| formula | symmetry | theory | density [g/cm³] | energy above competing phases [meV/atom] | cohesive energy [eV/atom] |
|---|---|---|---|---|---|
| tetragonal Sc3InS6 | I41/amd, no. 141 | DFT-r2SCAN | 3.19 | 13 | 5.03 |